DFT results

1. Ti3Ru2Cu (P-3m1): MACE-MPA-0 (machine-learned potential) Voigt–Reuss–Hill shear modulus 52.71 GPa, Hill Young's modulus EH 144.1 GPa, elastic stiffness c11 261.2 GPa, elastic stiffness c12 156.4 GPa, elastic stiffness c13 129.2 GPa, elastic stiffness c33 275.6 GPa
2. Mg2Cd2S3Se (R3m): PET-OMAD-S (machine-learned potential) Voigt–Reuss–Hill shear modulus 15.40 GPa, Hill Young's modulus EH 42.26 GPa, elastic stiffness c11 80.70 GPa, elastic stiffness c12 45.16 GPa, elastic stiffness c13 39.42 GPa, elastic stiffness c33 85.39 GPa
3. Nb2Cu5Al (Pmmm): PET-OMat-S (machine-learned potential) Voigt–Reuss–Hill shear modulus 31.25 GPa, Hill Young's modulus EH 87.33 GPa, Hill-averaged Poisson ratio 0.397, longitudinal wave velocity of the polycrystalline aggregate 4.865 km/s, S-wave velocity of the polycrystalline material 2.008 km/s, Debye temperature ΘD from the average sound velocity 279.3 K
4. Ti3MoC3N (R3m): PET-MAD-S 1.6 (machine-learned potential) Voigt–Reuss–Hill shear modulus 160.6 GPa, Hill Young's modulus EH 399.9 GPa, elastic stiffness c11 463.6 GPa, elastic stiffness c12 152.5 GPa, elastic stiffness c13 170.0 GPa, elastic stiffness c33 437.8 GPa